First-principles data

Calculations on trigonal MgYAu<sub>2</sub>Zn<sub>2</sub> [P-3m1, no. 164] with PBEsol yield a formation energy of -0.6 eV/atom.
Calculations on monoclinic Pd<sub>3</sub>PtTe<sub>4</sub> [C2/m, no. 12] with r2SCAN yield a formation energy of -0.3 eV/atom.
Calculations on monoclinic AgInSSe [Cc, no. 9] with LDA yield a formation energy of -0.4 eV/atom.
Calculations on hexagonal ScNi<sub>2</sub>Al [P6<sub>3</sub>/mmc, no. 194] with r2SCAN yield a formation energy of -0.6 eV/atom.
Calculations on orthorhombic SrPd<sub>2</sub>Pt<sub>2</sub>Ag [Imm2, no. 44] with PET-OMAD-S (machine-learned potential) yield a formation energy of -0.4 eV/atom.
Calculations on Ru3CN2 [Amm2] with r2SCAN yield a formation energy of 0.6 eV/atom.
With WC, we obtain for tetragonal PtTeO<sub>4</sub> [I-4, no. 82] (remark: doubtful: it includes the strain energy of another functional's geometry) a formation energy of -0.4 eV/atom.
With MS-B86bl, we obtain for cubic ordered Hf<sub>0.5</sub>Ti<sub>0.5</sub>Al<sub>2</sub> [F-43m, no. 216] a formation energy of -0.4 eV/atom.
Calculations on Au3Cu2 [C2/m] with r2SCAN yield a formation energy of 0.0 eV/atom.
With LAK, we obtain for tetragonal Pd<sub>2</sub>AgAl [P4/mmm, no. 123] a formation energy of -0.6 eV/atom.
With TM, we obtain for cubic MgYInCu [F-43m, no. 216] a formation energy of -0.3 eV/atom.
Calculations on HfZrTi8Mn2 [P-1] with AM05 (remark: doubtful: it includes the strain energy of another functional's geometry) yield a formation energy of -0.1 eV/atom.
Calculations on monoclinic La<sub>4</sub>RuIrAg<sub>2</sub> [Pm, no. 6] with vdW-DF-C09 yield a formation energy of -0.4 eV/atom.
With r2SCAN+D4, we obtain for MgCd2ZnSe4 [Amm2] (remark: doubtful: it includes the strain energy of another functional's geometry) a formation energy of -0.9 eV/atom.
With OFR2, we obtain for monoclinic Mg<sub>4</sub>Pt<sub>3</sub>AuGa<sub>2</sub> [C2, no. 5] a formation energy of -0.7 eV/atom.
Calculations on hexagonal Zr<sub>6</sub>AgP<sub>2</sub> [P-62m, no. 189] with rMS-RPBEl (remark: doubtful: it includes the strain energy of another functional's geometry) yield a formation energy of -0.7 eV/atom.
With AM05, we obtain for IrRh3 [P-6m2] a formation energy of 0.0 eV/atom.
Calculations on triclinic Rb<sub>2</sub>InBiIBr<sub>5</sub> [P1, no. 1] with MS-B86bl (remark: doubtful: it includes the strain energy of another functional's geometry) yield a formation energy of -1.1 eV/atom.
Calculations on NaHTe [P21/m] with HSE06 yield a formation energy of -0.5 eV/atom.
Calculations on trigonal SnHgS<sub>2</sub> [P3m1, no. 156] with r2SCAN (remark: doubtful: it relaxed to a cell whose proportions differ from the given one's by over 8%) yield a formation energy of -0.3 eV/atom.
With LDA, we obtain for orthorhombic IrSiGe [Pmn2<sub>1</sub>, no. 31] a formation energy of -0.3 eV/atom.
With WC, we obtain for monoclinic Li<sub>2</sub>SrI<sub>4</sub> [C2/m, no. 12] a formation energy of -1.6 eV/atom.
With LDA, we obtain for orthorhombic CdZn<sub>2</sub>Te<sub>3</sub> [C222<sub>1</sub>, no. 20] (remark: doubtful: it includes the strain energy of another functional's geometry) a formation energy of -0.2 eV/atom.
Calculations on monoclinic In<sub>2</sub>Al<sub>4</sub>Se<sub>3</sub>S<sub>3</sub> [Cm, no. 8] with PET-OMat-S+D3(BJ) (machine-learned potential) yield a formation energy of -0.7 eV/atom.
With HSE06, we obtain for NiCu3 [Pmmm] a formation energy of 0.1 eV/atom.
With r2SCAN, we obtain for orthorhombic Ti<sub>3</sub>WO<sub>8</sub> [Immm, no. 71] a formation energy of -3.0 eV/atom.
Calculations on Ga3Al2N3Sb2 [R3m] with PBEsol yield a formation energy of -0.4 eV/atom.
With rev-vdW-DF2, we obtain for orthorhombic In<sub>2</sub>Ga<sub>2</sub>AsSb<sub>3</sub> [Pmm2, no. 25] (remark: doubtful: it includes the strain energy of another functional's geometry) a formation energy of -0.1 eV/atom.
With PBEsol, we obtain for Hf3MoC4 [Pm-3m] a formation energy of -0.7 eV/atom.
With PET-OMat-S (machine-learned potential), we obtain for monoclinic Cu<sub>2</sub>InGaSeS<sub>3</sub> [Cm, no. 8] a formation energy of -0.5 eV/atom.
With PET-OMat-S (machine-learned potential), we obtain for rhombohedral ordered ScTe<sub>0.5</sub>Se<sub>0.5</sub> [R-3m, no. 166] a formation energy of -1.4 eV/atom.
With PET-MAD-S 1.6 (machine-learned potential), we obtain for tetragonal Y<sub>3</sub>Sc<sub>2</sub>InN<sub>6</sub> [P4/mmm, no. 123] a formation energy of -1.7 eV/atom.